Calculated properties

Within PBE, In1 N4 Sc2 Y1 (P4mm, tetragonal) (under biaxial strain of -2.25% in the (001) plane) (remark: without LO-TO splitting) is found to have a top optical phonon of 579 cm-1.
Sr2SnNbO6 (P4/mmm) was studied in SevenNet-l3i5 (machine-learned potential), where its shear modulus (Hill average) equals 72.68 GPa, its Young's modulus (Hill average) equals 187.3 GPa, its elastic constant C11 equals 298.4 GPa, its elastic constant C12 equals 68.81 GPa, its elastic constant C13 equals 83.36 GPa and its elastic constant C33 equals 263.0 GPa.
NiFe (R-3m) was studied in RPBE, where its density of states within about 0.2 eV of the Fermi level equals 0.865 states/eV per atom, its mean Fermi velocity equals 3.539 10⁵ m/s, its spin polarisation near the Fermi level equals -50.26 % and its largest spin moment on one atom equals 2.426 μB. Experiment gives Fe0.5Ni0.5 (alloy, Fm-3m) an ordered moment of 2.54 μB (single crystal, for Fe, 300 K, disordered, neutron scattering).
Mo2 S1 Se3 (Imm2, orthorhombic) (under biaxial strain of -1% in the (010) plane) was studied in r2SCAN+D3(BJ), where its volume equals 19.5 Å³/atom.
Ba1 Ge2 O6 Pb1 (P4/mmm, tetragonal) was studied in MACE-MPA-0 (machine-learned potential), where its shear modulus (Hill average) equals 88.36 GPa, its Young's modulus (Hill average) equals 223.2 GPa, its elastic constant C11 equals 219.2 GPa, its elastic constant C12 equals 123.7 GPa, its elastic constant C13 equals 123.5 GPa and its elastic constant C33 equals 231.6 GPa.
Mg1 Se2 Zn1 (P6$_{3}$mc, hexagonal) was studied in LDA, where its lowest optical phonon at the zone centre (negative if imaginary) equals 34.60 cm⁻¹.
Within PET-OMat-S (machine-learned potential), magnesium selenide (MgSe) (P6$_{3}$mc, hexagonal) (shear strain of +3.6% between the [11-20] and [1-100] directions) is found to have an energy relative to the unstrained cell of 1.675 meV/atom and a shear stress of 0.546 GPa.
Within WC, tin triphosphide (SnP$_{3}$) (R-3m, rhombohedral) (at 8 GPa) is found to have a computed band gap of 0.00 eV.